DFT results

Ir(MeCp)(cod) adsorbed on Ir(111) precovered with 0.6 (MeCp) per nm² (1.61 nm² cell, cod: 1,5-cyclooctadiene) was studied in rev-vdW-DF2, where its net QTAIM charge on the adsorbate equals 0.13 e, its work function change upon adsorption, ΔΦ equals -0.60 eV and its maximum harmonic vibrational wavenumber of the adsorbate equals 3149 cm^-1.